ZrS₂(0001) covered by NiSb(101̄0) by r2SCAN+rVV10 → shortest distance across 2.95 Å, interface dipole -0.676 eV
GdNbO₄(110) covered by Ti₉Se₂(010) by r2SCAN+rVV10 → shortest distance across 1.96 Å, interface dipole 1.95 eV